First-principles data

Task: estimate the SevenNet-0 (machine-learned potential) result for Heusler ScPt₂In.
Answer: volume 18.0 Å³ per atom